| Formula | Space group | System | Functional | Work function [eV] |
|---|---|---|---|---|
| WFe2Al (110) | P4/mmm, tetragonal | 8.1 Å thick | BLYP | 4.08 |